Simulation summary

According to MS0, tetragonal K3AgBr2 in I4/mmm, No. 139 has a hole eff. mass (directional harmonic avg.) of 2.695 m₀.